Simulation summary

Li<sub>2</sub>PbSiO<sub>4</sub> (I-42m); r²SCAN; electron effective mass: 0.80 electron masses
C15 CaAl<sub>2</sub>; r²SCAN; width of the hyperbolic range of photon energy: 0.00 eV; chroma C*: 12; lightness L*: 77; redness a*: 8; yellowness b*: -9; least plasma energy over polarisations: 6.01 eV
Cs2Pb2O3 (R3m); r²SCAN+rVV10; density: 6.17 g/cm³; energy above competing phases: 50 meV/atom; cohesive energy: 3.71 eV/atom
β-FeP<sub>4</sub> (C2/c); r²SCAN; formation energy: -0.3 eV per atom